First-principles data

formula  system  theory  remark  core-level Hf 4f7/2 binding-energy shift (relative to Hf bonded to 4 O in gaseous Hf(OMe)4) [eV]
hydroxylated (-111) surface of monoclinic HfO2 with 2.3 terminal and 2.3 bridging OH groups per nm²  Hf atom (in C3H9HfO3; bonded to 3 O, and to 2 O of the surface) of the adsorbed product of the step O-H* + Hf(OMe)4 → O-Hf(OMe)3* + MeOH, 0.76 nm⁻² coverage  PBEsol ΔSCF on r2SCAN+rVV10 geometries  not checked against measurements; the product may have lower forms; less sure for a transition metal in a compound  -0.22